Calculated properties

| Compound | Space group | Functional | Remark | Result |
|---|---|---|---|---|
| BiScO3 | R3c, rhombohedral | r2SCAN with HSE06 band edges | - | p type limit above valence band 1.19 eV; n type limit below conduction band 1.43 eV |
| chalcopyrite CuGaSe2 | - | r2SCAN with HSE06 band edges | - | p type limit above valence band -0.33 eV; n type limit below conduction band 0.43 eV |
| AgZn3GaS5 | P1, triclinic | r2SCAN with HSE06 band edges | - | p type limit above valence band 0.70 eV; n type limit below conduction band 0.91 eV |
| CuIn3P2Te2 | P-4m2, tetragonal | r2SCAN+rVV10 with HSE06 band edges | - | p type limit above valence band 0.02 eV; n type limit below conduction band 0.11 eV |
| C7H7NO6Sr | P-1, triclinic | r2SCAN+rVV10 with HSE06 band edges | only lower bounds | p type limit above valence band 2.72 eV |
| Zn4B6O13 | I-43m, cubic | r2SCAN with HSE06 band edges | only lower bounds | p type limit above valence band 1.08 eV; n type limit below conduction band 0.30 eV |
| 24R-SiC | R3m | r2SCAN with HSE06 band edges | - | p type limit above valence band -0.64 eV; n type limit below conduction band -1.85 eV |
| β-Cs2I4O11 | - | r2SCAN with HSE06 band edges | - | p type limit above valence band 1.25 eV; n type limit below conduction band 1.69 eV |
| Sb2S6O21 | P-1, triclinic | r2SCAN+rVV10 with HSE06 band edges | only lower bounds | p type limit above valence band 1.22 eV |
| B-Nb2O5 | - | r2SCAN with HSE06 band edges | - | p type limit above valence band 1.82 eV; n type limit below conduction band -0.35 eV |
| K2Te | Fm-3m, cubic | r2SCAN+rVV10 with HSE06 band edges | - | p type limit above valence band 0.86 eV; n type limit below conduction band -0.80 eV |
| Ga2O3 | Pbcn | r2SCAN with HSE06 band edges | - | p type limit above valence band 1.65 eV; n type limit below conduction band -0.48 eV |
| Cd2SnSiAs4 | I-4, tetragonal | r2SCAN+rVV10 with HSE06 band edges | - | p type limit above valence band 0.01 eV; n type limit below conduction band -0.31 eV |
| chalcopyrite In0.5Ga0.5P | - | r2SCAN with HSE06 band edges | - | p type limit above valence band -0.45 eV; n type limit below conduction band -0.34 eV |
| Ba2Mg3F10 | C2/m, monoclinic | r2SCAN with HSE06 band edges | only lower bounds | p type limit above valence band 0.39 eV |
| Ba2Ca(BO3)2 | C2/m, monoclinic | r2SCAN with HSE06 band edges | only lower bounds | p type limit above valence band 0.32 eV; n type limit below conduction band 0.58 eV |
| Ga5P3Se3 | Pmm2, orthorhombic | r2SCAN with HSE06 band edges | - | p type limit above valence band -0.12 eV; n type limit below conduction band 0.22 eV |
| SrP2 | P21/c, monoclinic | r2SCAN with HSE06 band edges | only lower bounds | p type limit above valence band -0.41 eV |
| In2(CN2)3 | R-3c, rhombohedral | r2SCAN with HSE06 band edges | - | p type limit above valence band 1.42 eV; n type limit below conduction band -0.34 eV |
| BaAl2O(BO3)2 | R32, rhombohedral | r2SCAN with HSE06 band edges | only lower bounds | p type limit above valence band 1.67 eV; n type limit below conduction band 0.58 eV |
| LaBiCu2O2Se2 | P4mm | r2SCAN with HSE06 band edges | - | p type limit above valence band -0.38 eV; n type limit below conduction band 0.23 eV |
| GeSeS | P21/c, monoclinic | r2SCAN+rVV10 with HSE06 band edges | - | p type limit above valence band -0.04 eV; n type limit below conduction band -0.15 eV |
| CaFe2O4-type SrY2O4 | - | r2SCAN with HSE06 band edges | - | p type limit above valence band 0.78 eV; n type limit below conduction band 0.34 eV |
| NdSF | P4/nmm | r2SCAN with HSE06 band edges | - | p type limit above valence band 0.00 eV; n type limit below conduction band -1.51 eV |
| tetragonal BaTiO3 | P4mm, tetragonal | r2SCAN with HSE06 band edges | By its imaginary polar vibration the perfect crystal would distort at 0 K, and these numbers are for the undistorted form | p type limit above valence band 0.86 eV; n type limit below conduction band -0.92 eV |
| AgCu2NbSe4 | P-42m, tetragonal | r2SCAN+rVV10 with HSE06 band edges | only lower bounds | p type limit above valence band 0.02 eV; n type limit below conduction band 0.64 eV |
| Mg4TeSe2S | P-4m2 | r2SCAN+rVV10 with HSE06 band edges | - | p type limit above valence band 0.10 eV; n type limit below conduction band -0.53 eV |
| ordered In0.25Al0.75As | P-43m, cubic | r2SCAN with HSE06 band edges | - | p type limit above valence band -0.26 eV; n type limit below conduction band -0.09 eV |
| Mg2C3 | Pnnm, orthorhombic | r2SCAN with HSE06 band edges | - | p type limit above valence band 0.43 eV; n type limit below conduction band -0.34 eV |
| Na2PbI4 | Cmmm, orthorhombic | r2SCAN+rVV10 with HSE06 band edges | - | p type limit above valence band 0.43 eV; n type limit below conduction band 1.36 eV |
| Zn2GeSiN4 | P21, monoclinic | r2SCAN with HSE06 band edges | - | p type limit above valence band 1.45 eV; n type limit below conduction band 0.55 eV |
| ordered Mg0.2Cd0.8S | I-4, tetragonal | r2SCAN+rVV10 with HSE06 band edges | - | p type limit above valence band 0.12 eV; n type limit below conduction band -0.64 eV |